Calculated properties

Calculations on La2O6PbZr [#148] with GGA-PBE yield a volume of 16.8 Å³/atom. Calculations on CdPb3Se4 [#12] (under biaxial strain of +3% in the (100) plane) with rSCAN yield an energy relative to the unstrained cell of 11.01 meV/atom and a mean in-plane stress, positive in tension of 2.084 GPa. Calculations on CNbV [#156] with AM05 yield a volume of 12.2 Å³/atom. Calculations on I2InNbP2 [#10] with PBE+D3(BJ) (remark: doubtful) yield a density of states within about 0.2 eV of the Fermi level of 0.533 states/eV per atom. With GGA-PBEsol, we obtain for Hf3SnO8 [Pmm2] a volume of 11.0 Å³/atom. With PBE0@PBE, we obtain for orthorhombic BaI2 (+4.5% (001) biaxial strain, out-of-plane dimension fixed) a calculated smallest direct gap of 5.313 eV. With GGA-PBEsol, we obtain for AlAs3GaIn [#156] an elastic constant C33 of 129.5 GPa, an elastic constant C44 of 30.81 GPa, a Poisson's ratio (Hill average) of 0.271, a Vickers hardness (empirical estimate) of 5.281 GPa, a longitudinal speed of sound in a polycrystal of 4.755 km/s and a transverse speed of sound in a polycrystal of 2.667 km/s. With GGA-PBEsol, we obtain for Ge2SiSn [#156] (under biaxial strain of -1.5% in the (0001) plane) a strain normal to the (0001) plane of 0.768 %. With PBE+U, we obtain for Ca3CoInO6 [#167] a volume of 12.2 Å³/atom. With GGA-PBE, we obtain for Si4TiZr [#22] (under biaxial strain of +0.8% in the (001) plane) (remark: doubtful) an energy relative to the unstrained cell of 1.627 meV/atom. With r²SCAN, we obtain for NbO6Pb2Sc [#38] (under biaxial strain of -1% in the (001) plane) a longest distance from O to its first shell of neighbours of 2.396 Å and a strain normal to the (001) plane of 0.782 %. With PBE+D3(BJ), we obtain for Al6S3Se2Te [#8] a density of 3.144 g/cm³, a mean distance to the nearest neighbour of 2.404 Å, a lattice constant a of 6.398 Å, a lattice constant b of 11.08 Å, a lattice constant c of 8.370 Å and a β of the conventional cell of 104.5 °. With GGA-PBE, we obtain for Ge2O8ScTa [#82] a density of 6.698 g/cm³, a mean distance to the nearest neighbour of 1.846 Å, a lattice constant a of 4.842 Å, a lattice constant c of 10.55 Å and a mean distance from the Ge site to its first shell of neighbours of 2.093 Å. Calculations on Lu2NAs [P3m1] with r²SCAN yield an electron effective mass of 0.29 m_e. With PET-OMAD-S+D3(BJ) (machine-learned potential), we obtain for Sn4S5Se3 [Cm] (-1.5% uniaxial strain along [010]) a volume of 21.9 Å³/atom. With DFT-LDA, we obtain for As2Ga2InP [#156] (+1% [11-20] uniaxial strain) a volume of 23.5 Å³/atom. With GLLB-SC, we obtain for BiF6Na [#225] (remark: doubtful: the pseudopotential, basis or grid may have caused an error) a hole mass (harmonic mean over directions) of 6.997 m_e. With PET-MAD-S 1.6 (machine-learned potential), we obtain for GeSi [#51] (+2.4% (100) biaxial strain, out-of-plane dimension fixed) a lowest optical phonon at the zone centre (negative if imaginary) of 115.9 cm⁻¹. With GGA-PBEsol, we obtain for GaVS4 [Cmmm] (at 6 GPa) a density of states within about 0.2 eV of the Fermi level of 0.392 states/eV per atom. Calculations on C5HfSi4 [#156] with GGA-PBEsol (remark: doubtful: it includes the strain energy of another functional's geometry) yield a formation energy of -0.13 eV/atom. Calculations on a nanosheet of GeSb2Se4 with PBE0@PBE yield a calculated smallest direct gap of 1.182 eV. With GGA-PBEsol, we obtain for CrMoN2 [#164] a formation energy of -0.62 eV/atom. Calculations on SrCdRuO4 [I4mm] with r²SCAN (remark: doubtful) yield a magnetic moment of 0.28 μB/atom. With PET-OMat-S (machine-learned potential), we obtain for HfO8RuTi2 [#89] an elastic constant C11 of 360.3 GPa, an elastic constant C12 of 167.6 GPa, an elastic constant C13 of 136.3 GPa, an elastic constant C33 of 476.4 GPa and an elastic constant C44 of -42.09 GPa.